Computed values

With r2SCAN, we obtain for V2Co3 in Cmcm a density of states within about 0.2 eV of the Fermi level of 0.961 states/eV per atom, a shear modulus (Hill average) of 67.98 GPa, a Young's modulus (Hill average) of 186.5 GPa, a Poisson's ratio (Hill average) of 0.371, a longitudinal speed of sound in a polycrystal of 6.347 km/s and a transverse speed of sound in a polycrystal of 2.872 km/s.
Calculations on cubic Au2 Fe1 Ga1 in Fm-3m with PBEsol (remark: not the ground state) yield a volume of 15.3 Å³/atom.
With PBEsol, we obtain for trigonal Co7 Cu2 Ru3 in P3m1 (on the lattice of Ru3Al2Co7) a mean distance to the nearest neighbour of 2.457 Å and a mean distance from the Cu site to its 12 nearest neighbours of 2.552 Å.
With r2SCAN, we obtain for cubic Al1 Ni1 Tc1 Ti1 in F-43m a bulk modulus of 196 GPa.
Calculations on trigonal Se1 Si1 Ta2 Te1 in P3m1 (+2% uniaxial strain along [1-100]) with r2SCAN+D3(BJ) yield a mean transverse strain of -0.465 %.
Calculations on monoclinic ordered In0.4Ga0.6Sb in Cm with HSE06 yield an energy of formation of -0.23 eV/atom.
Calculations on orthorhombic Co1 Rh1 Si1 Ti1 in Cmmm (at 5 GPa) with r2SCAN yield a longest distance from Si to its first shell of neighbours of 2.875 Å and a change in volume of -2.042 %.
Calculations on tetragonal Cu3 Nb2 in P4/nmm with PET-OMat-S (machine-learned potential) (remark: without LO-TO splitting) yield a top optical phonon of 229 cm-1.
Calculations on tetragonal Pd6 Rh1 W1 in P4/mmm with MS-PBEl yield a density of states within about 0.4 eV of the Fermi level of 1.037 states/eV per atom.
Calculations on orthorhombic Cd1 Pb1 Se4 Sn2 in Fmmm with PBEsol yield a density of states within about 0.4 eV of the Fermi level of 0.107 states/eV per atom.
With PBEsol, we obtain for orthorhombic O5 Ti1 W1 in Pmc21 a lattice constant a of 3.381 Å, a lattice constant b of 11.71 Å, a lattice constant c of 5.615 Å, a density of 4.656 g/cm³, a mean distance to the nearest neighbour of 1.791 Å and a shortest distance from O to its first shell of neighbours of 1.722 Å.
With r2SCAN, we obtain for cubic Mo5 V3 in Im-3m a bulk modulus of 248 GPa.